Computed values

We ran r2SCAN meta-GGA on Mn₃Co₂ (R3̄m, #166) and found that its average Bader charge of Mn is 0.29 e and its average Bader charge of Co is -0.44 e. When Ag₂P₂O₇ (C2/m, #12) is calculated with r2SCAN meta-GGA, the electron effective mass is 7.40 m_0.